Simulation summary

Calculations on a PtGe2/SiGe (001) Schottky contact with r2SCAN meta-GGA yield an interface energy of 0.896 J/m².
With r2SCAN+rVV10, we obtain for the P2_13 CoSi (111)/P-3m1 Ti2O (0001) interface, coincidence cell 2 a work of separation of 5.04 J/m², a shortest distance across of 2.44 Å and a contact potential of 0.445 eV.
With r2SCAN+rVV10 with HSE06 band edges, we obtain for a WSi2N4/PtSeS van der Waals heterostructure an electron barrier from the lower sheet into the upper of 1.63 eV.
With r2SCAN+rVV10, we obtain for the P-3m1 Pr2O2S (0001)/Pnma TaVO5 (010) interface a work of separation of 1.22 J/m², a shortest distance across of 1.78 Å and an interface dipole of -1.81 eV.
With r2SCAN+rVV10, we obtain for Ca2(O2)F2 [C2/m] a volume of 13 Å³/atom.
With r2SCAN+rVV10 with HSE06 band edges, we obtain for MgAl2Se4 on GaSe (remark: this method failed a lab check: barrier for holes) a hole barrier from the lower sheet into the upper of -0.959 eV.
Calculations on LaGaO3/CaHfO3 on SrTiO3(001) with a dielectric-dependent hybrid+SOC (remark: this method failed a lab check: barrier for electrons) yield an electron barrier from the first layer into the second of 0.680 eV.
With r2SCAN+rVV10, we obtain for the P4/mmm CoPt (101)/Pnma SrCaSn (100) interface (remark: this method failed a lab check: work of separation) a work of separation of 1.55 J/m².
With r2SCAN+rVV10, we obtain for the I4_1/amd WB (001)/P6_3/mmc Ru (10-10) interface a work of separation of 5.31 J/m², a shortest distance across of 1.98 Å and a contact potential of -0.191 eV.
Calculations on the P2_13 CoSi (110)/F-43m BeSe (110) interface with r2SCAN+rVV10 yield a shortest distance across of 2.17 Å and an interface dipole of 0.198 eV.
With HSE06 with spin-orbit coupling where it matters, at 300 K, we obtain for MgZnS2 [I-42d] a density-of-states mass of the electrons in HSE06 of 0.24 mₑ.
With r2SCAN with HSE06 band edges, we obtain for the Zr/amorphous SiO2 interface (remark: a learned potential made the glass; doubtful) a hole barrier of 5.54 eV.
Calculations on RuAl(110) on Li2O(111) (antifluorite structure) with r2SCAN+rVV10 with HSE06 band edges yield an electron barrier of 4.27 eV.
With HSE06+SOC, we obtain for the In0.125Al0.875Sb/AlAs0.0625Sb0.9375 heterojunction, coherently strained to (001)-oriented GaSb an electron barrier from the first layer into the second of 0.00529 eV, a hole barrier from the first layer into the second of 0.145 eV, a theoretical first layer's gap of 1.35 eV and a theoretical second layer's gap of 1.50 eV.
Calculations on P-3m1 ZrSe2(0001) on P63/m Sr3GaN3(0001) with r2SCAN+rVV10 with HSE06 band edges yield a valence offset (film less substrate) of 0.0696 eV and a conduction offset (film less substrate) of -0.506 eV.
Calculations on Fm-3m ScS (100) deposited on P-3m1 PtS2 (0001) with r2SCAN+rVV10 with HSE06 band edges (remark: this method failed a lab check: a barrier's change between two metals on one substrate) yield an electron barrier of 0.588 eV and a hole barrier of 0.611 eV.
With r2SCAN+rVV10, we obtain for the P4/mmm Sr2Nb5O9 (001)/P3_121 Te (10-10) interface (remark: this method failed a lab check: work of separation) a work of separation of 0.920 J/m².
Calculations on P4_2/m La2Pd2O5 (110)/I4_1/amd SrCu2O2 (100) with r2SCAN+rVV10 with HSE06 band edges yield a valence offset (film less substrate) of -0.570 eV and a conduction offset (film less substrate) of -0.803 eV.
With r2SCAN+rVV10, we obtain for Fm-3m TiN(100) on Pnnm In4Se3(010) a shortest distance across of 2.71 Å and an interface dipole of -1.34 eV.
With r2SCAN+rVV10 with HSE06 band edges, we obtain for P2_1/c Ba2TiO4 (010)/C2/m Al2O3 (100) a valence offset (film less substrate) of 1.39 eV and a conduction offset (film less substrate) of 0.521 eV.
Calculations on Co3Ni [Pm-3m] (partner: MgO(001), face: (1 0 0)) with r2SCAN+rVV10 yield a work of adhesion to MgO(001) by r2SCAN+rVV10 of 0.96 J/m².
Calculations on C2/m TaTe2(20-1) on Pm-3m ScF3(110) with r2SCAN+rVV10 with HSE06 band edges (remark: this method failed a lab check: a barrier's change between two metals on one substrate) yield an electron barrier of 0.826 eV and a hole barrier of 7.97 eV.
Calculations on Hf2Si on SiGe(110) with r2SCAN with HSE06 band edges yield an electron barrier of 0.562 eV and a hole barrier of 0.472 eV.
With r2SCAN+rVV10, we obtain for the C2/c LiTa3O8 (010)/R-3m B (01-12) interface a work of separation of 2.29 J/m², a shortest distance across of 1.43 Å and an interface dipole of 0.243 eV.